DFT results

c-BP, nickel dopant on a boron site (Ni_B)
functional: DD-RSH-CAM
remark: this method missed its lab check
highest stable charge: 1 e
lowest stable charge: -1 e

Mo on Te's site beside a vacancy of Te in the same plane in free-standing monolayer 2H-MoTe2
functional: DFT-HSE06
highest stable charge: 1 e
lowest stable charge: -1 e

rutile O2Sn, nickel in an interstitial position (Ni_i)
functional: r2SCAN with HSE06 band edges
remark: a lower state may be missing; a further charge may be stable
highest stable charge: 3 e
lowest stable charge: 1 e

Pb2ZrTiO6 [R3m], N on O's site, on the 9b site with 1 Zr + 1 Ti + 1 Pb neighbours at a mean 2.19 Å
functional: r2SCAN with HSE06 band edges
remark: a further charge may be stable; this method missed its lab check
highest stable charge: 5 e
lowest stable charge: -1 e

h-BN [P63/mmc, No. 194], hydrogen dopant on a nitrogen site (H_N)
functional: DFT-HSE06
highest stable charge: 2 e
lowest stable charge: -1 e

cubic O3SrTi [Pm-3m, No. 221], carbon dopant on a titanium site (C_Ti)
functional: r2SCAN with HSE06 band edges
remark: the carriers may be the host's own; a charge may not be stable
highest stable charge: 4 e

O3W [P21/c, No. 14], phosphorus dopant on a tungsten site (P_W)
functional: DD-RSH-CAM
remark: a further charge may be stable; this method missed its lab check
highest stable charge: 3 e
lowest stable charge: -1 e

diamond (C), zinc substitutional (Zn_C)
functional: r2SCAN with HSE06 band edges
highest stable charge: 1 e
lowest stable charge: -2 e

bixbyite In2O3, chlorine in an interstitial position (Cl_i)
functional: r2SCAN with HSE06 band edges
remark: a lower state may be missing; a further charge may be stable
highest stable charge: 3 e
lowest stable charge: -1 e

α-Si3N4 [P31c], Sn on Si's site, on the 6c site with 4 N neighbours at a mean 1.74 Å
functional: r2SCAN with HSE06 band edges
highest stable charge: 0.00 e
lowest stable charge: -2 e

2H-WS2 [P63/mmc], interstitial Ag
functional: DFT-HSE06
remark: a lower state may be missing; a further charge may be stable; this method missed its lab check
highest stable charge: 1 e
lowest stable charge: 0.00 e

intralayer interstitial Sn in free-standing monolayer SnS2 (1T phase)
functional: DFT-HSE06
highest stable charge: 2 e
lowest stable charge: 0.00 e

3C-SiC [F-43m], Sc on Si's site
functional: r2SCAN with HSE06 band edges
remark: a further charge may be stable; this method missed its lab check
highest stable charge: 0.00 e
lowest stable charge: -1 e

rhombohedral AlF3, lanthanum dopant on an aluminum site (La_Al)
functional: DD-RSH-CAM
remark: a further charge may be stable; the carriers may be the host's own; a charge may not be stable
highest stable charge: 2 e

LiNbO3-type LiO3Ta, ruthenium in an interstitial position (Ru_i)
functional: DFT-HSE06
remark: a lower state may be missing; a further charge may be stable; this method missed its lab check
highest stable charge: 5 e
lowest stable charge: 0.00 e

m-O2Zr, carbon in an interstitial position (C_i)
functional: DD-RSH-CAM
remark: a further charge may be stable; a lower state may be missing; this method missed its lab check
highest stable charge: 4 e
lowest stable charge: 0.00 e

ordered Hf0.5Zr0.5O2 [P-1, No. 2], bromine dopant on an oxygen site (Br_O), an ordered alloy, on the 2i site with 1 Hf + 2 Zr + 1 O neighbours at a mean 2.20 Å
functional: DD-RSH-CAM
remark: a lower state may be missing; a further charge may be stable; this method missed its lab check
highest stable charge: 1 e

zinc-blende AsIn [F-43m, No. 216], titanium in an interstitial position (Ti_i)
functional: r2SCAN+rVV10 with HSE06 band edges
remark: a lower state may be missing; a further charge may be stable; this method missed its lab check
highest stable charge: 3 e
lowest stable charge: 1 e

sinoite (N2OSi2), molybdenum in an interstitial position (Mo_i)
functional: r2SCAN with HSE06 band edges
remark: a lower state may be missing
highest stable charge: 3 e
lowest stable charge: -3 e

ordered Ga0.125Al0.875N [Cm, No. 8], phosphorus dopant on an aluminum site (P_Al), an ordered alloy, on the 4b site with 4 N neighbours at a mean 1.89 Å
functional: r2SCAN with HSE06 band edges
remark: a further charge may be stable
highest stable charge: 2 e
lowest stable charge: -2 e

hexagonal InN, magnesium in an interstitial position (Mg_i)
functional: DD-RSH-CAM
remark: a further charge may be stable; a lower state may be missing; this method missed its lab check
highest stable charge: 2 e
lowest stable charge: 0.00 e

AlSb [F-43m], Na on Al's site
functional: DD-RSH-CAM
remark: a further charge may be stable
highest stable charge: 0.00 e
lowest stable charge: -2 e

diamond-cubic Ge [Fd-3m], interstitial Ta
functional: r2SCAN with HSE06 band edges
remark: a lower state may be missing; a charge may not be stable; this method missed its lab check
highest stable charge: 2 e

diamond cubic Si [Fd-3m, No. 227], bromine substitutional (Br_Si)
functional: DD-RSH-CAM
remark: a charge may not be stable
highest stable charge: 2 e

CuAu-ordered Ga0.5Al0.5As [P-4m2, No. 115], gold dopant on a gallium site (Au_Ga), an ordered alloy
functional: DFT-HSE06
highest stable charge: 1 e
lowest stable charge: -2 e

wurtzite GaN, potassium dopant on a gallium site (K_Ga)
functional: DD-RSH-CAM
highest stable charge: 1 e
lowest stable charge: -2 e

2H-Se2W, iodine dopant on a selenium site (I_Se)
functional: r2SCAN+rVV10 with HSE06 band edges
remark: a further charge may be stable; this method missed its lab check
highest stable charge: 1 e
lowest stable charge: 0.00 e

ordered Sc0.125Al0.875N [Cm, No. 8], lanthanum dopant on a scandium site (La_Sc), an ordered alloy
functional: DFT-HSE06
remark: a charge may not be stable; the carriers may be the host's own
highest stable charge: 2 e

ordered In0.125Al0.875N [Cm, No. 8], tungsten dopant on an aluminum site (W_Al), an ordered alloy, on the 4b site with 4 N neighbours at a mean 1.90 Å
functional: DFT-HSE06
highest stable charge: 3 e
lowest stable charge: -1 e

monolayer phosphorene (free-standing) containing Ge_P
functional: dielectric-dependent range-separated hybrid r2SCAN
remark: a charge is only barely stable
highest stable charge: 1 e
lowest stable charge: -1 e

monoclinic HfO2 [P21/c, No. 14], silicon dopant on an oxygen site (Si_O), on the 4e site with 3 Hf + 1 O neighbours at a mean 2.19 Å
functional: r2SCAN with HSE06 band edges
remark: a further charge may be stable
highest stable charge: 6 e

2H-MoS2 [P63/mmc], Er on Mo's site
functional: DFT-HSE06
remark: not checked against measurements
highest stable charge: 0.00 e
lowest stable charge: -2 e